Simulation summary

At the r2SCAN and HSE06 level, CoGeLi₂S₄ in Pc shows a max. polar LO freq. of 445 1/cm.
According to r2SCAN+U and HSE06, CoO₆Sr₂W in C2/m has a max. polar LO freq. of 764 1/cm.